Computed values

Co substituting for B in SrB2PtO6 (space group R-3) (1 in 8) was studied in optB86b-vdW, where its cell spin magnetic moment equals 0.000 μB and its maximum local spin moment equals 0.000 μB.